With r2SCAN+rVV10, we obtain for polar orthorhombic (Pca21) ZrO2 with Sb on 12.5% of the cation sites and compensating vacancies on 3.12% of the O sites (stress-free, one quasi-random Zr28Sb4O62 cell, uniform polarization reversal with the polar and spacer layers swapping roles) a mean anion shift relative to the cation sublattice of 0.464 Å and a path-averaged effective charge of an anion of -1.88 e.
Calculations on ZrO2:(Lu,Ta) in the polar Pca2₁ phase, on 12.5% and 12.5% of cation sites respectively (stress-free, one quasi-random Zr24Lu4Ta4O64 cell, uniform polarization reversal with the polar and spacer layers swapping roles) with r2SCAN+rVV10 yield a mean anion shift relative to the cation sublattice of 0.573 Å and a path-averaged effective charge of an anion of -1.96 e.
With r2SCAN+rVV10, we obtain for polar orthorhombic (Pca21) ZrO2 with Ba on 6.25% of the cation sites and compensating vacancies on 3.12% of the O sites (stress-free, one quasi-random Zr30Ba2O62 cell, uniform polarization reversal with oxygen crossing the cation planes, through Pbcm) a mean anion shift relative to the cation sublattice of 0.655 Å and a path-averaged effective charge of an anion of -2.03 e.
Calculations on Hf0.5Zr0.5O2:(La,Ta) in the polar Pca2₁ phase, on 3.12% and 3.12% of cation sites respectively (stress-free, one quasi-random Hf15Zr15LaTaO64 cell, uniform polarization reversal with the polar and spacer layers swapping roles) with r2SCAN+rVV10 yield a mean anion shift relative to the cation sublattice of 0.568 Å and a path-averaged effective charge of an anion of -1.96 e.